Simulation summary

Q: What does r2SCAN+rVV10//rev-vdW-DF2 give for Cl_ad on the Si-terminated Mo3Si(110) slab already carrying 11.8 O adatoms per nm² (A = 1.35 nm²) (remark: the same calculation in rev-vdW-DF2 missed its lab check on clean surfaces; the surface itself rearranges; the layer has a lower arrangement that the search missed)?
A: The adsorption energy (negative values indicate binding) is -3.54 eV.

Task: estimate the r2SCAN+rVV10 result for Si on Se's site in free-standing monolayer 1T-ZrSe2 (remark: depends on the cell's size; a carrier spreads over the cell; a lower bound, as the guest's own compounds aren't counted; not checked against measurements).
Answer: formation energy at q = 0 under zirconium-rich conditions with diamond-cubic silicon as the Si source 2.14 eV and formation energy at q = 0 under selenium-rich conditions with diamond-cubic silicon as the Si source 4.39 eV

Task: estimate the DD-PBE0 on r2SCAN+rVV10 geometries result for perovskite BaZrO3 with 1 Zn for Ba in 8 formula units (stress-free, space group P1) (remark: not checked against measurements).
Answer: calculated E_gap 5.2 eV

Q: What does r2SCAN meta-GGA give for Si on Y's site next to a vacancy of O in cubic Y2O3 [Ia-3] (charge +2, C1 symmetry, atom: the defect's Si, with 4 O as neighbours)?
A: The largest eigenvalue of the on-site force-constant matrix (all other atoms held fixed) is 37.0 eV/Å², the on-site force constant along the intermediate principal axis (all other atoms fixed) is 34.7 eV/Å² and the on-site force constant along the softest direction (all other atoms fixed) is 31.6 eV/Å².

Task: estimate the HSE06 hybrid DFT result for Al on Ga's site next to Ti on Ga's site in beta-Ga2O3 [C2/m] (charge 0, spin 1/2, on the Ga site with 6 O at a mean 2.00 Å and the Ga site with 6 O at a mean 2.00 Å, about C1 symmetry, nucleus: Ga with 6 O at 1.93 to 2.08 Å, 3.08 Å from the atom with the most spin) (remark: rough, as it's sensitive to the k-mesh; the isotropic part lacks core polarization).
Answer: gallium-69 contact hyperfine constant 124 MHz and b(⁶⁹Ga) (axial hf term, A∥ = a + 2b) 1.38 MHz

Q: What does r2SCAN on r2SCAN+rVV10 geometries give for a Mo atom (in F6Mo; bonded to 6 F, and to O of the surface) of reacted MoF6 (turned into F6MoO (with O from the slab, on Ga)) on OH/H2O-terminated GaN(0001) (3:1, one adsorbate on each top Ga atom) (adsorbed at an areal density of 0.95/nm²) (remark: the slab has an unscreened polarization field; the surface is metastable, as it has a lower form; other products may be lower)?
A: The net Bader charge of the molybdenum atom in the ground state is 3.02 e.

Task: estimate the DD-r2SCAN result for Fe on the Si site in 3C-silicon carbide (net spin moment: 3 μB for charge +1, 4 μB for charge 0) (remark: such values missed their lab check).
Answer: vertical luminescence energy for conduction-band electron capture, initial defect charge +1 1.61 eV, vertical photoionisation energy for electron release from charge state 0 2.19 eV, vertical emission energy for recombination of a valence band hole with the defect in charge state 0 0.42 eV and optical ionization energy (vertical) for hole detrapping from charge +1 1.00 eV

Task: estimate the PBEsol on HSE06 geometries result for the complex formed by substitutional Ge and a Cu interstitial defect in c-silicon (charge 0, spin 1/2, about C2v symmetry, nucleus: Si with 4 Si at 2.35 to 2.36 Å, 4.8 Å from the atom with the most spin, mean of 2 alike) (remark: probably depends on the cell's size).
Answer: atomic spin population (Voronoi partitioning) 0.021 electrons

Q: What does RPBE//rev-vdW-DF2 give for AlH(CH3)2_ad on the CoAl(110) facet terminated by both Al and Co in the presence of 14.3 preadsorbed aluminum atoms per nm² (A = 0.91 nm²) (remark: the same calculation in rev-vdW-DF2 missed its lab check on clean surfaces; it may split as it lands)?
A: The adsorption energy (negative values indicate binding) is -1.20 eV.

Q: What does DFT (PBEsol) give for the band of the O-H stretch of OH bonded to Si (the lower in wavenumber of 2 such; one mode per cell) at the reacting site after the step Zn-O-H* + HfCl4 → Zn-O-HfCl3* + HCl (earlier: ZnMe2 binds at O-H and loses Me as CH4, then H2O replaces the grafted group's Me with OH, releasing CH4) on α-cristobalite SiO2(101) with 4.9 single silanols per nm² (1.6 nm² cell) (remark: not checked against measurements; the product may have lower forms; rough, from few k-points)?
A: The IR intensity per cell summed over both in-plane directions is 96 km/mol.

Q: What does r2SCAN meta-GGA give for the 16 O atoms (those within 4 Å of the defect) at an O vacancy holding one H (charge -1; as H on metal; the missing O was bonded to 1 In and 2 Ga; nearest metals Ga at 1.7 Å, Ga at 1.8 Å, In at 2.4 Å, Zn at 2.8 Å and Zn at 3.2 Å) in amorphous InGaZnO4 (remark: not checked against measurements; a learned potential made the glass; metals trap two of the electrons, and in HSE06 such forms are almost never as stable as charge +1; without the cell's charged background, about 0.2 eV higher per unit of positive charge)?
A: The mean initial-state ΔEB(O 1s) relative to the same atoms with no defect is -0.09 eV.

Q: What does RPBE//rev-vdW-DF2 give for the elementary step SiCl3CH3* → SiCl2CH3* + Cl* at the Si/Ti-terminated (0001) surface of Ti5Si3 (remark: not checked against measurements; the program warned about an electronic state)?
A: The reaction energy E_rxn, non-interacting separate adsorbates is -2.92 eV.

Task: estimate the r2SCAN+rVV10//rev-vdW-DF2 result for AlH(CH3)2* → AlH(CH3)* + CH3* on the (110) face of RhAl, Al/Rh-terminated, with 7.9 CH3 nm⁻² preadsorbed (A = 1.01 nm²) (remark: this method puts whole depositions too far uphill; the surface itself rearranges; the layer rearranges into a higher form than its reference, and a lower one may exist).
Answer: reaction energy E_rxn, non-interacting separate adsorbates -0.43 eV

Q: What does RPBE//rev-vdW-DF2 give for the splitting of surface-bound H2O2 into 2 surface-bound OH fragments on the (110) face of molybdenum already carrying 12.5 CO per square nanometer (A = 1.12 nm²) (remark: no saddle was found on the path; the reactant is unbound in this method, so this means little)?
A: The proposed-path barrier height above the adsorbed initial state is 0.00 eV.

Q: What does PW6B95-D3(BJ)//ωB97X-D3(BJ) give for the gas-phase abstraction Co(tmeda)Cl2 + O → Co(CH3N(CH2)CH2CH2N(CH3)CH3)Cl2 + OH (tmeda: tetramethylethylenediamine) (remark: the same calculation in ωB97M-V missed its lab check on activation energies; spin-contaminated; a far lower saddle may exist)?
A: The enthalpy of activation at 298 K (doublet pathway, from separated reactants) is -58.1 kJ/mol.

Task: estimate the rev-vdW-DF2 result for an ordered monolayer of the carboxylic acid C13H23F3O2 (R-COOH → RCOO* + ½ H2, R = 12,12,12-trifluorododecyl) on bare Co(0001) (3.17 molecules per nm², 1 per cell) (remark: this kind of calculation missed its lab check).
Answer: d_SAM (top uncoated-surface atom to top adsorbate atom, excl. H) 12.5 Å

Q: What does optB88-vdW//rev-vdW-DF2 give for the reaction Ni(iPr-dad)2* → Ni(iPr-dad)* + iPr-dad* on Al-terminated Ni2Al3(10-11) (iPr-dad: 1,4-diisopropyl-1,4-diazabutadiene) (remark: this method puts whole depositions too far uphill; the surface itself rearranges)?
A: The reaction energy E_rxn, non-interacting separate adsorbates is -4.09 eV.

Task: estimate the harmonic transition-state theory on r2SCAN+rVV10//rev-vdW-DF2 result for the reaction HCOOH* → HCO* + OH* on Ru(0001) precovered with 2.9 PF3 per nm² (1.02 nm² cell) (remark: the same calculation in rev-vdW-DF2 missed its lab check on clean surfaces' barriers; any barrier to entering the layer is left out).
Answer: log10 of the reactive uptake coefficient at 300 °C, excluding site blocking by the layer 0.0

Task: estimate the LC-ωPBE-D3(BJ)/SMD//B3LYP-D4 result for the aqueous oxidation of the Ge-H bond of Ge(GeH3)3-H (a cluster model of germanium) by H2O2 with HF (3 further explicit waters, etchant at 1 mol/L, its parts already together, one-step oxidation) (remark: this method missed its lab check; the change with temperature is unreliable; B3LYP-D4 and ωB97M-V disagree, so the saddle may be misplaced; ωB97M-V's barriers for Ge and SiGe are far above those from measured etch rates).
Answer: log10 of the Eyring rate constant per bond (s⁻¹) at 80 °C and 1 M preassociated etchant -11.8

Task: estimate the rev-vdW-DF2 result for subsurface interstitial H under the stepped Rh(211) surface (1.4 H atoms/nm², most stable site 2.15 to 4.3 Å deep).
Answer: H vibrational frequency (lowest of three modes, frozen lattice) 582 cm^-1, vibrational wavenumber of H in the frozen host (intermediate mode of three) 594 cm^-1 and H vib. freq. (fixed host, max. of 3 modes) 619 cm^-1

Task: estimate the rev-vdW-DF2 result for the dissociation of adsorbed HCN into adsorbed CN and H on Pt(111).
Answer: C–H distance in the transition state, breaking bond 1.35 Å, magnitude of the TS imaginary frequency with the slab atoms held fixed 571 cm^-1, Q_ads^TS (Bader, net) -0.31 e and ZPE correction to Ea,fwd -0.16 eV

Task: estimate the TASK result for interstitial O atom in the vicinity of the a-HfO2/a-InGa3Zn2O8 interface (interface 1, 0.3 Å into a-InGa3Zn2O8, charge +1: bonded to 1 O + 2 Zn, charge -2: bonded to 2 Hf + 2 Zn) (remark: one site in one model; includes a wider rearrangement of the stack; not converged with the cell's size; the same calculation in HSE06 missed its lab check).
Answer: effective U for charge state 0 0.79 eV

Task: estimate the LAK ΔSCF on r2SCAN geometries result for a Ga atom (neighbours O at 1.89, 1.90, 1.94, 2.03, 2.14 and 2.35 Å; nearest metal Ga at 2.84 Å; 2.49 Å from the defect) at interstitial H (charge +1; as a hydroxyl; nearest metals Ga at 2.3 Å, Ga at 2.5 Å, Ga at 2.5 Å, Ga at 2.7 Å and Ga at 3.2 Å) in amorphous In-Ga-O with In:Ga = 1:5 (remark: not checked against measurements; a learned potential made the glass; without the cell's charged background, about 0.2 eV higher per unit of positive charge).
Answer: Ga 2p chemical shift in binding energy, referenced to the average of all Ga sites in the defect-free film 0.32 eV

Q: What does r2SCAN meta-GGA give for an Ga atom inserted into amorphous Zn2SiO4 (net charge +1, mean of per-cell minimum-energy sites) (remark: a learned potential made the glass)?
A: The Bader charge of Ga is 1.18 e and the total magnetization is 0.0 Bohr magnetons.

Q: What does PBEsol ΔSCF on r2SCAN+rVV10 geometries give for a C atom (bonded to 3 H and N; C-N 1.46 Å; one of 4 alike) of intact adsorbed Sn(NMe2)4 on bare W(110) (coverage 0.88 per nm²) (remark: its lab check passed, but had no case like this; at best metastable, as a reacted form is lower)?
A: The C 1s BE (vs. EF, one-point calibration to experiment) is 285.15 eV.

Task: estimate the DD-RSH-CAM result for Ag on the Hf site in ordered Hf0.5Zr0.5O2 [P-1] (chemically ordered alloy).
Answer: free-to-bound emission linewidth at 300 K (hole capture in charge state -3) 0.69 eV

Q: What does PBEsol ΔSCF on r2SCAN geometries give for the complex formed by P on the Ge site and Y on the Ge site in alpha-quartz germanium dioxide [P3121] (charge 0, atom: O with 1 P at 1.49 Å and 1 Y at 2.20 Å, 1.5 Å from the defect) (remark: such values missed their lab check)?
A: The O 1s core-level shift (CLS) referenced to the ideal bulk crystal is 0.14 eV.

Q: What does rev-vdW-DF2 give for the band of the O-H stretch of weakly hydrogen-bonded OH bonded to three La (the higher in wavenumber of 2 such; one mode per cell) at the reacting site after the step O-HfCl3* + H2O → O-HfCl2(OH)* + HCl (earlier: HfCl4 binds at O-H and loses Cl as HCl) on hydroxylated hexagonal La2O3(0001) with 10.0 × 10¹⁴ OH per cm² (simulation cell of 1.2 nm²) (remark: one of several forms of this termination; the product may have lower forms)?
A: The avg. bond length (stretching bonds) is 0.977 Å.

Q: What does RPBE//rev-vdW-DF2 give for CH3CHCHC(CH3)O on Al/Cu-terminated θ-CuAl2(101) (remark: the same calculation in rev-vdW-DF2 missed its lab check)?
A: The adsorption energy (negative values indicate binding) is -0.54 eV and the E_f [CH4(g)/H2O(g)/H2(g) reference] is 5.42 eV.

Q: What does HSE06 on r2SCAN geometries give for a Ga atom (bonded to 4 O; 3.07 Å from the defect) at an O vacancy (charge +2; the missing O was bonded to 2 In, 1 Ga and 1 Zn; nearest metals In at 2.5 Å, Zn at 2.5 Å, In at 2.6 Å, Ga at 3.1 Å and Ga at 3.1 Å) in a-InGaZnO (In:Ga:Zn = 3:2:1) (remark: such values missed their lab check; a learned potential made the glass)?
A: The ⁷¹Ga NMR quadrupolar coupling parameter C_Q is 22.9 MHz.

Q: What does DD-PBE0 on HSE06 geometries give for the complex formed by In on the Hf site and a Cu interstitial defect in monoclinic hafnium oxide (charge -1, spin 1/2, about C1 symmetry, nucleus: Hf with 7 O at 2.04 to 2.28 Å, 4.36 Å from the atom with the most spin) (remark: this charge is never the stable one)?
A: The atomic spin population (Voronoi partitioning) is 0.018 electrons.

Q: What does LAK on r2SCAN geometries give for an O atom (bonded to 1 Ga and 3 Zn; 2.87 Å from the defect) at interstitial H (charge -1; as a hydroxyl; nearest metals Ga at 2.3 Å, Zn at 2.4 Å, Zn at 2.6 Å, Zn at 2.7 Å and Zn at 3.0 Å) in amorphous Ga-Zn oxide (Ga:Zn = 1:2) (remark: such values missed their lab check; a learned potential made the glass; metals trap two of the electrons, and in HSE06 such forms are almost never as stable as charge +1; includes a lasting rearrangement of the glass)?
A: The C_Q (e²qQ/h) of ¹⁷O is -3.03 MHz.